Simulation summary

Q: What does r2SCAN+rVV10 give for the ligand transfer O* + Hacac → O-H* + acac*, which hands acac to a top Ti atom (originally bonded to 5 O) on bare (110) surface of rutile TiO₂ (1.15 nm² cell) (remark: sensitive to the slab's thickness)?
A: The bond distance of the new O–Ti bond in the final state is 1.94 Å and the bond distance of the new H–O bond in the final state is 0.97 Å.